With vdW-DF2, we obtain for Co2 Ni6 Pd3 Pt1 (#25) a net magnetic moment μ of 0.75 μB/atom.
With DFT-PBEsol, we obtain for Al1 Co8 Ta3 (#160) an average DOS within approximately ±0.4 eV of the Fermi level of 1.281 states/eV per atom, a spin polarisation near the Fermi level of -13.14 % and a maximum local spin moment of 0.329 Bohr magnetons.
With GFN1-xTB (tight binding), we obtain for w-BN (#186) a bulk modulus of 388 GPa. As measured, it has a bulk modulus of 410 GPa (wurtzite).
With PET-MAD-S 1.6 (machine-learned potential), we obtain for spinel ZnIn₂O₄ a vL (polycrystal) of 5.926 km s⁻¹, a transverse sound velocity vt of the polycrystalline aggregate of 3.031 km s⁻¹ and a Debye temperature from elastic constants of 433.7 K.